First-principles data

Task: estimate the r2SCAN+rVV10 result for C8H20O4P2Se5 (space group P-1, No. 2).
Answer: ΔE_hull 106 meV atom⁻¹, E_coh 3.98 eV atom⁻¹ and calculated density 2.26 g cm⁻³

Q: What does hybrid DFT (HSE06) give for Sr2CrPaS6 (space group P21/c, No. 14)?
A: The computed electronic band gap is 2.47 eV.

Q: What does hybrid DFT (HSE06) give for CsRb2HTe (space group P4/mmm)?
A: The computed electronic band gap is 3.10 eV.

Q: What does DFT (r2SCAN) give for La5YMg2 (space group I4/mmm, No. 139)?
A: The Vzz at the Y nucleus is -4.69 ×10²¹ V/m², the ηQ(Y) is 0.00, the Vzz at the Mg nucleus is 0.19 ×10²¹ V/m², the ηQ(Mg) is 0.01, the Mg quadrupolar coupling constant CQ (absolute value) is 0.920 MHz and the highest ν_NQR(Mg) is 0.276 MHz.

Q: What does DFT (r2SCAN) give for AlPuF6 (space group Fm-3m, No. 225)?
A: The μ_Pu is 4.39 Bohr magnetons.

Task: estimate the DFT (r2SCAN) result for Y2Co2Zn (space group C2/c, No. 15).
Answer: mean Y Bader volume 16.4 Å^3, mean Co Bader volume 20.2 Å^3 and mean Zn Bader volume 19.9 Å^3

Q: What does r2SCAN+rVV10 give for K2LiPa3S8 (space group Cm, No. 8)?
A: The nearest-neighbour Pa–S distance is 2.64 angstrom, the nearest-neighbour Li–S distance is 2.65 angstrom and the nearest-neighbour K–S distance is 3.16 angstrom.

Q: What does r2SCAN+U give for K4Mg3MnF12 (space group Im-3m, No. 229)?
A: The Vzz at the K nucleus is 0.50 ×10²¹ V/m², the ηQ(K) is 0.00, the K quadrupolar coupling constant CQ (absolute value) is 0.724 MHz, the highest ν_NQR(K) is 0.362 MHz, the Vzz at the Mg nucleus is -0.76 ×10²¹ V/m² and the ηQ(Mg) is 0.00.

Task: estimate the r2SCAN+U+rVV10 shifted to the HSE06 gap result for K3NaVBr6 (space group R-3m, No. 166).
Answer: refractive index at 589 nm (E ⊥ c) 1.72 and c-axis refractive index at 589 nm 1.71

Task: estimate the r2SCAN+rVV10 result for CH5BN2S (space group Pnma, No. 62).
Answer: conduction-band density-of-states effective mass 0.80 mₑ, effective density of states at the conduction band edge at room temperature 1.8e+19 per cm³, ΔE to next CB 0.40 eV, hole eff. mass 3.3 mₑ, valence-band density-of-states effective mass 5.2 mₑ and effective density of states in the valence band at room temperature 3e+20 per cm³

Task: estimate the r2SCAN+rVV10 shifted to the HSE06 gap result for C7H4F2O2 (space group P21/c, No. 14).
Answer: long-wavelength refractive index 1.74, high-frequency dielectric constant 3.03, refractive index n (λ = 589 nm) 1.79, Δn (long-wavelength limit) 0.307, optical anisotropy Δn (589 nm) 0.344 and νd 20

Task: estimate the DFT (r2SCAN) result for BaGe6N8 (space group Imm2, No. 44).
Answer: Pugh's ratio B/G 1.65, vl 6.57 km s⁻¹, transverse acoustic velocity 3.80 km s⁻¹, average speed of sound 4.22 km s⁻¹, Debye temperature θD 523 K and minimum lattice thermal conductivity 1.4 W/(m·K)

Q: What does DFT (r2SCAN) give for Mg6Pt5Au (space group Cmmm, No. 65) (remark: metallic, and in good metals electrons carry most of the heat)?
A: The Pugh's ratio B/G is 2.18, the vl is 4.25 km s⁻¹, the transverse acoustic velocity is 2.27 km s⁻¹, the average speed of sound is 2.54 km s⁻¹, the Debye temperature θD is 301 K and the minimum lattice thermal conductivity is 0.78 W/(m·K).

Q: What does DFT (r2SCAN) give for ordered Ba0.5Sr1.5Pb (space group Pmc21, No. 26)?
A: The ΔE_hull is 3 meV atom⁻¹, the E_coh is 2.91 eV atom⁻¹, the calculated density is 5.52 g cm⁻³ and the formation enthalpy with spin-orbit coupling is -0.751 eV atom⁻¹.

Task: estimate the r2SCAN+rVV10 result for C9H9N3O2S2 (space group P-1, No. 2).
Answer: volume 10.2 A^3/atom

Task: estimate the DFT (r2SCAN) result for MgPt2Al9 (space group I41/amd, No. 141).
Answer: partial DOS of Pt 5d states at EF per eV and Pt atom 0.13 and partial DOS of Al 3p states at EF per eV and Al atom 0.17